Simulation summary

Formula  Symmetry  Case  Functional  Result
rhombohedral Li4SrBi2  R-3m  -  GGA-PBEsol  lowest zone-center optical phonon frequency (negative if imaginary) 47.66 cm-1
rhombohedral Ba6IrPtAu2  R3  neutral barium-site vacancy (site 1 of 2), 30-atom cell, from the pure elements  PET-OMAD-S (machine-learned potential)  defect formation enthalpy ΔHf 2.21 eV